At the scalar-relativistic CCSD(T) level, an isolated neutral Ne–Ni atom pair (lowest electronic state found, relative to the separate atoms) (remark: not checked against measurements) shows an interaction energy at a separation of 1 Å of 40.99 eV, an interaction energy at a separation of 1.1 Å of 24.43 eV, an interaction energy at a separation of 1.2 Å of 14.50 eV, an interaction energy at a separation of 1.3 Å of 8.669 eV, an interaction energy at a separation of 1.4 Å of 5.327 eV and an interaction energy at a separation of 1.5 Å of 3.361 eV.
At the binary-encounter-Bethe (BEB) theory on Hartree-Fock orbitals with an ωB97M-V threshold level, gaseous SiHCl2I (name: dichloroiodosilane) (remark: not checked against measurements) shows a ⟨σ_ion v⟩ for Maxwellian electrons at kT_e = 2 eV of 4.3e-16 m³/s, a ⟨σ_ion v⟩ for Maxwellian electrons at kT_e = 3 eV of 3.5e-15 m³/s, a ⟨σ_ion v⟩ for Maxwellian electrons at kT_e = 5 eV of 2.2e-14 m³/s and a ⟨σ_ion v⟩ for Maxwellian electrons at kT_e = 10 eV of 1.1e-13 m³/s.
According to ωB97M-V//r2SCAN+rVV10, the reaction Mg* + 2 Cl* + Hacnac(g) → Mg vacancy + MgCl(acnac)(g) + HCl(g) (acnac = 4-iminopent-2-en-2-olate) at a top Mg atom (originally bonded to 5 Cl) on (10-14) MgCl2 surface (1.56 nm² cell) (remark: r2SCAN+rVV10 missed its lab check on which materials etch) has a ΔE_overall per atom removed of 2.93 eV.
According to optB88-vdW//rev-vdW-DF2, CO* on Ru(10-15) (1.35 nm² cell) (remark: the surface itself rearranges) has a ΔE_ads per adsorbate (mean, 16.2 nm^-2, negative = exothermic) of -1.33 eV.
At the PBE0-D3(BJ) on r2SCAN+rVV10 geometries level, the reaction Hf-O + HF → Hf-F + H-O of one molecule with one Hf-O bond in HfAl2O5 glass (at one 2.23 Å bond picked as typical, with the attacked Hf bonded to 5 O, and the leaving O to 1 Al and 2 Hf at angles of 100° and 140° to the bond) (remark: the same calculation in r2SCAN+rVV10 missed its lab check on reaction energies; a learned potential made the glass; other bonds change too; the search is unsure in glasses with a metal; the molecule falls apart with no barrier) shows a reaction energy relative to the gas-phase molecule and the pristine glass (negative = exothermic) of 0.20 eV.
According to r2SCAN, a V_O defect in the W(110)–m-HfO2(010)–W(110) sandwich (1.7 Å from the electrode's outer plane at interface 1, at a site bonded to 1 Hf + 2 W, 9.4×10¹³ per cm²) (remark: one site in one model) has a Bader charge transfer from defect to electrode, in electrons gained by the electrode of 1.00 and a smallest W-W separation across the vacancy of 2.74 Å.
At the HSE06 on r2SCAN geometries level, an In atom (bonded to 6 O; 2.61 Å from the defect) at interstitial H (charge +1; as a hydroxyl; nearest metals Zn at 2.4 Å, Zn at 2.5 Å, In at 2.6 Å, Ga at 2.9 Å and In at 3.0 Å) in amorphous InGaZnO4 (cooled at 3 K/ps) (remark: such values missed their lab check, which had only other elements; a learned potential made the glass; includes a lasting rearrangement of the glass) shows a ¹¹⁵In nuclear quadrupole coupling constant (C_Q) of 214 MHz.
According to r2SCAN, the C11b WSi2 (221)[1-10] symmetric tilt grain boundary (remark: not checked against measurements) has a W_sep (work of separation) of 3.30 J/m^2.
According to ωB97X-D3(BJ), gaseous GeS2 (name: germanium disulfide) has a zero point energy (ZPE) of 0.092 eV.
At the PBEsol level, a single Cu adatom on Mo(110) with Co in a quarter of its top layer (remark: the added element's arrangement is assumed) shows a nearest-neighbor Co distance at the lowest-energy site of 2.33 Å, an adatom z coordinate at its ground-state site, with the clean surface's topmost atom at z = 0 of 1.56 Å, a q_Bader at the most stable adsorption site of -0.24 e and a magnitude of the Hirshfeld atomic spin population N↑ − N↓ of the adatom at the minimum-energy site of 0.01 μ_B.
According to r2SCAN ΔSCF on HSE06 geometries, the mean line of the regular O atoms inside the orthorhombic Hf0.5Zr0.5O2 in a stack of o-Hf0.5Zr0.5O2(100) on a-SiO2 (remark: one small model of the interface; the alloy is an ordered stand-in) has a core-level O 1s binding energy (from the valence band maximum of orthorhombic Hf0.5Zr0.5O2, calibrated to one measured line) of 527.99 eV.
At the HSE06 (partly with r2SCAN force constants) + T-matrix and Boltzmann transport level, sulfur replacing phosphorus in GaP (charge +1, no free-carrier scattering, 1e20 defects/cm³) (remark: the same calculation in r2SCAN missed its lab check on dopants that give free carriers; the defect's scattering is probably a little low) shows a mean defect scattering rate of 0.5 THz phonons of 0.00083 ns⁻¹, a mean defect scattering rate of 1 THz phonons of 0.017 ns⁻¹, a mean defect scattering rate of 1.5 THz phonons of 0.14 ns⁻¹, a mean defect scattering rate of 2 THz phonons of 0.97 ns⁻¹ and a mean defect scattering rate of 3 THz phonons of 17 ns⁻¹.
According to CCSD(T)//ωB97X-D3(BJ), the gas-phase dissociative ionization e⁻ + AsFBr → AsF⁺ + Br + 2 e⁻ (remark: not checked against measurements) has a thermochemical reaction threshold ΔE(0 K) of 11.96 eV.
At the optB88-vdW//rev-vdW-DF2 level, Al(Me-amd)Cl2 on CoAl(110) terminated by both Al and Co (Me-amd: N,N'-dimethylacetamidinate) (remark: the same calculation in rev-vdW-DF2 missed its lab check on binding energies) shows a ΔG of adsorption at 200 °C and a pressure of 10 Pa, harmonic adsorbate model of -0.38 eV, a ΔG of adsorption at 300 °C and a pressure of 10 Pa, harmonic adsorbate model of -0.04 eV and a ΔG of adsorption at 400 °C and a pressure of 10 Pa, harmonic adsorbate model of 0.29 eV.
According to ωB97M-V/SMD//B3LYP-D4 with no outer waters, [Fe(C5H7O2)(H2O)4]2+ in water (octahedral, sextet, ligand bound by 2 carbonyl O; ligand, in any protonation state: acetylacetonate) has a q_IAO(Fe) of 1.94 e, an intrinsic atomic orbital charge on the acetylacetonate ligand of -0.45 e, a mean IAO fragment charge per aquo ligand of 0.13 e, a q_IAO(most positive H) of 0.449 e and an electron spin population at the iron centre of 4.33.
At the r2SCAN level, an O atom (bonded to 2 In and 2 Zn; 2.93 Å from the defect) at interstitial H (charge -1; as H on metal; nearest metals Zn at 1.7 Å, In at 1.9 Å, Zn at 2.5 Å, In at 2.9 Å and Zn at 3.2 Å) in amorphous In-Ga-Zn-O (In:Ga:Zn = 1:1:4) (remark: not checked against measurements; a learned potential made the glass; usually not the lowest form at this charge; without the cell's charged background, about 0.2 eV higher per unit of positive charge; with the core hole its sign may differ) shows an O 1s BE shift (initial state only) vs. mean O BE of the defect-free film of -0.57 eV and an O 1s binding energy shift in the initial-state approximation, relative to the same atom without the defect of -0.20 eV.
According to optB88-vdW//rev-vdW-DF2, AlH(CH3)2(ads) → Al(CH3)2(ads) + H(ads) on Al-terminated θ-phase CuAl2(001) (remark: this method puts whole depositions too far uphill) has a reaction energy E_rxn, non-interacting separate adsorbates of 0.48 eV.
At the LC-ωPBE-D3(BJ)/SMD//B3LYP-D4 with no outer waters level, the aqueous conversion of [Fe(C2H3N3)(H2O)5]³⁺ (octahedral, sextet, ligand bound by 1 ring N, protonated at ring N) to [Fe(C2H3N3)(H2O)6]³⁺ (pentagonal bipyramidal, sextet, ligand bound by 1 ring N, protonated at ring N) (balanced by liquid water; ligand, in any protonation state: 1,2,4-triazole) (remark: not checked against measurements) shows a ΔG° at 25 °C of 42.1 kJ/mol.
At the RPBE//rev-vdW-DF2 level, the reaction CH3CH2OH* → CH2CH2OH* + H* on Ni(111) (remark: not checked against measurements) shows a reaction energy E_rxn, non-interacting separate adsorbates of 0.47 eV.
According to optB88-vdW//rev-vdW-DF2, the elementary step SiI2CH3* + * → CH3* + SiI2* on Si-terminated TiSi2(111) in the C54 phase (remark: not checked against measurements) has a reaction energy E_rxn, non-interacting separate adsorbates of 0.37 eV.
According to scalar-relativistic PBE0, an isolated neutral Ni–Hg atom pair (lowest electronic state found, head-on collision, by centre-of-mass energy) (remark: not checked against measurements) has a distance of closest approach at 1 eV of 2.051 Å, a distance of closest approach at 3 eV of 1.890 Å, a distance of closest approach at 10 eV of 1.650 Å, a distance of closest approach at 30 eV of 1.406 Å, a distance of closest approach at 100 eV of 1.131 Å and a distance of closest approach at 300 eV of 0.888 Å.
At the r2SCAN+rVV10 level, the band of the O-H stretch of OH bonded to Ru and Si (one mode per cell) at the reacting site after the step O-H* + RuCp2 → O-Ru(C5H5)* + CpH on α-cristobalite SiO2(101) slab bearing 4.9 single silanols (≡Si-OH) per square nanometer of surface (1.6 nm² cell) (remark: not checked against measurements; the product may have lower forms) shows an IIR per cell (E ⊥ surface) of 7.7 km/mol.
According to rev-vdW-DF2, SiCl4 on Si-terminated CoSi2(111) has an adsorption-induced change in zero-point energy of 0.02 eV, a total net Bader charge summed over the adsorbate atoms of -0.05 e, a ΔΦ (after minus before adsorption) at one adsorbate per 1.12 nm² of -0.09 eV and a highest adsorbate normal-mode frequency (harmonic approximation) of 593 cm⁻¹.
According to ωB97X-D3(BJ), the gas-phase protolysis Ti(N(CH3)2)4 + NH3 → Ti(N(CH3)2)3(NH2) + HN(CH3)2 has a first reactant's reacting Ti–N bond length of 1.90 Å, a Ti-N Mayer BO (reacting bond, reactant 1) of 0.96, a Hirshfeld charge q_Ti in reactant 1 of 0.51 e, a separation between the H and N atoms of the second reactant's reacting bond of 1.01 Å and a MBO of the reacting H–N bond in reactant 2 of 1.00.